Calculated properties

r²SCAN predicts that crystalline NbTaC2 on amorphous HfO2 with 4.5 O/nm² between them (remark: a learned potential made the glass; this method failed its lab check) has a gate electrode EWF of 3.931 eV.
r²SCAN+rVV10 predicts that rock-salt neodymium monotelluride (100) grown on rock-salt cadmium oxide (100) has a minimum atom–atom distance between film and substrate of 2.22 Å and an interface dipole of -0.59 eV.
HSE06 + SOC gives InAs0.875Sb0.125/Al0.625Ga0.375Sb, strained to GaSb (001) a conduction band lineup (Al0.625Ga0.375Sb measured from InAs0.875Sb0.125) of 1.373 eV, a valence band lineup (InAs0.875Sb0.125 measured from Al0.625Ga0.375Sb) of -0.207 eV, a calculated energy gap of InAs0.875Sb0.125 of 0.135 eV and a calculated energy gap of Al0.625Ga0.375Sb of 1.302 eV.
r²SCAN+rVV10 predicts that cubic potassium bromide (110) grown on rhombohedral calcium hexafluoroplatinate (01-12) has a W_sep of 0.38 J/m2, a minimum atom–atom distance between film and substrate of 2.48 Å and an interface dipole of -1.08 eV.
HSE06 + SOC gives GaAs0.1875P0.8125/AlAs0.125P0.875 on GaP(001) a conduction band lineup (AlAs0.125P0.875 measured from GaAs0.1875P0.8125) of -0.604 eV, a valence band lineup (GaAs0.1875P0.8125 measured from AlAs0.125P0.875) of 0.635 eV, a calculated energy gap of GaAs0.1875P0.8125 of 2.042 eV and a calculated energy gap of AlAs0.125P0.875 of 2.074 eV.
r²SCAN+rVV10 gives hexagonal lead iodide (0001) [4H polytype] grown on cubic aluminum arsenide (110) a W_sep of 0.20 J/m2, a minimum atom–atom distance between film and substrate of 3.77 Å and an interface dipole of -0.19 eV.
r²SCAN+rVV10 predicts that orthorhombic cobalt digermanide (110) grown on cubic chromium nitride (100) (remark: this method failed a lab check: work of separation) has a W_sep of 2.15 J/m2.
r²SCAN+rVV10 gives fcc rhodium(111) grown on hexagonal beryllium oxide (0001)A (remark: this method failed a lab check: work of separation) a W_sep of 1.39 J/m2.
r²SCAN predicts that chromium monoboride deposited on β-Ga2O3(-201) has an areal energy density of the interface of 1.84 J/m2.
r²SCAN+rVV10 with HSE06 band edges gives tetragonal tribarium silicate (110) deposited on monoclinic yttrium tantalate (001) a valence band lineup (Ba3SiO5 measured from YTaO4) of 1.67 eV and a conduction band lineup (Ba3SiO5 measured from YTaO4) of 0.98 eV.
r²SCAN+rVV10 gives rhombohedral aluminum fluoride (01-12) grown on monoclinic scandium tantalate (010) a W_sep of 1.11 J/m2, a minimum atom–atom distance between film and substrate of 1.91 Å and an interface dipole of 2.54 eV.
r²SCAN+rVV10 with HSE06 band edges predicts that rhodium(001) on tantalum pentoxide (111) has an E_c − E_F at the interface of 1.57 eV.
r²SCAN+rVV10 predicts that orthorhombic scandium monosilicide (010) grown on orthorhombic InSbS3(001) (remark: this method failed a lab check: work of separation) has a W_sep of 1.24 J/m2.
r²SCAN gives S in place of Si at the interface of NiSi2(111) on Si(111), type A (1.95×10¹⁴ per cm²) (remark: a lone dopant may differ; an idealized interface; this method failed its lab check) an energy of the substitutional solute deep inside the Si region, relative to the primary interface site of 0.67 eV, an energy for Si-site substitution in the sixth atomic plane of Si with respect to the main interfacial site of 0.68 eV, an energy at the substitutional site in the third Si atomic layer relative to the main interface site of 0.69 eV, an energy for Si-site substitution in the second atomic layer of Si with respect to the main interfacial site of 0.44 eV, an energy with respect to the main interfacial site when replacing Si in the first atomic layer of silicon of 0.51 eV and a relative energy E_rel at the silicon site in the 1st atomic plane of NiSi2 (main interface site taken as zero) of 0.00 eV.
r²SCAN+rVV10 gives rhombohedral antimony telluride (0001) grown on tetragonal Zr3GeO8(001) a W_sep of 0.34 J/m2, a minimum atom–atom distance between film and substrate of 3.25 Å and an interface dipole of -0.19 eV.
r²SCAN+rVV10 predicts that rhombohedral molybdenum disulfide (0001) grown on β-Ag2MoO4(111) has a W_sep of 0.58 J/m2, a minimum atom–atom distance between film and substrate of 2.62 Å and an interface dipole of -1.13 eV.
r²SCAN+rVV10 predicts that tetragonal zirconia(100) grown on rhombohedral zinc hexafluorostannate (01-12) has a W_sep of 0.51 J/m2, a minimum atom–atom distance between film and substrate of 2.24 Å and an interface dipole of -0.50 eV.
r²SCAN gives N in place of P at the interface of In0.5Al0.5P on In0.5Ga0.5P(001) (1.55×10¹⁴ per cm²) a dopant energy on the P sublattice deep inside In0.5Ga0.5P, relative to the primary interface site of 0.63 eV, a relative energy ΔE (substituting for P in In0.5Ga0.5P atomic layer 7, main interface site = 0) of 0.63 eV, an energy relative to the main interface site (P site, third atomic layer of In0.5Ga0.5P) of 0.63 eV, a relative energy E_rel at the phosphorus site in the 1st atomic plane of In0.5Ga0.5P (main interface site taken as zero) of 0.31 eV, an energy for P-site substitution in the second In0.5Al0.5P atomic layer with respect to the main interfacial site of 0.00 eV and a dopant energy on the P sublattice deep inside In0.5Al0.5P, relative to the primary interface site of 0.01 eV.
r²SCAN+rVV10 with HSE06 band edges predicts that hexagonal niobium nitride (10-10) on a monoclinic zinc metasilicate (010) substrate (remark: this method failed a lab check: a barrier's change between two metals on one substrate) has an E_c − E_F at the interface of 1.96 eV and an E_F − E_v at the interface of 3.59 eV.
r²SCAN+rVV10 with HSE06 band edges predicts that Fd-3m TiW(100) [bcc (100)] on Fm-3m ScN(100) (remark: this method failed a lab check: a barrier's change between two metals on one substrate) has an E_c − E_F at the interface of 0.02 eV and an E_F − E_v at the interface of 0.90 eV.
r²SCAN+rVV10 gives potassium(110) on lanthanum aluminate (10−10) (remark: this method failed a lab check: a work of adhesion's change between two substrates) a W_sep of 0.50 J/m2, a min(W_sep, 2γ_metal) of 0.26 J/m2 and an angle of contact of 0 deg.
HSE06 + SOC predicts that Zn0.5625Cd0.4375S0.875Te0.125/Hg0.5Zn0.5S0.875Se0.125, strained to GaAs (001) has a conduction band lineup (Hg0.5Zn0.5S0.875Se0.125 measured from Zn0.5625Cd0.4375S0.875Te0.125) of -0.714 eV, a valence band lineup (Zn0.5625Cd0.4375S0.875Te0.125 measured from Hg0.5Zn0.5S0.875Se0.125) of 0.131 eV, a calculated energy gap of Zn0.5625Cd0.4375S0.875Te0.125 of 2.050 eV and a calculated energy gap of Hg0.5Zn0.5S0.875Se0.125 of 1.468 eV.
HSE06 + SOC predicts that In0.1875Al0.5Ga0.3125P/aluminum arsenide, strained to GaAs (110) has a conduction band lineup (AlAs measured from In0.1875Al0.5Ga0.3125P) of -0.001 eV, a valence band lineup (In0.1875Al0.5Ga0.3125P measured from AlAs) of -0.117 eV, a calculated energy gap of In0.1875Al0.5Ga0.3125P of 2.087 eV and a calculated energy gap of AlAs of 1.969 eV.
r²SCAN with HSE06 band edges gives diyttrium carbide deposited on silicon(111) (remark: this method failed its lab check) an E_c − E_F at the interface of 0.32 eV and an E_F − E_v at the interface of 0.80 eV.